CaF2 in Fm-3m, C on Ca's site by DD-RSH-CAM (remark: this charge state isn't settled) -> nearest-neighbour distance dNN of C (neighbour: F), charge -2 1.30 Å, off-center displacement of C (charge state -2) 1.84 Å, nearest-neighbour distance dNN of C (neighbour: F), charge -3 1.81 Å, off-center displacement of C (charge state -3) 2.15 Å